Gd-doped antipolar orthorhombic Pbca HfO2 with 6.25% Gd on the cation sites and 1.56% charge-compensating O vacancies on the O sites, in-plane lattice fixed to the polar phase's (001) plane at +1% biaxial strain, most stable orientation of this phase, one Hf30Gd2O63 special quasirandom structure | r2SCAN+rVV10 | average effective coordination number of Gd 6.9 | mean bond length at Gd sites 2.321 Å | average effective coordination number of Hf 6.6 | mean bond length at Hf sites 2.133 Å | average effective coordination number of O 3.4 | mean bond length at O sites 2.138 Å
tetragonal barium titanate, lead substituting for barium | DD-RSH-CAM (remark: the perfect host is probably unstable at 0 K; a further charge may be stable) | stable dopant charge state q (the only one) 0.00 e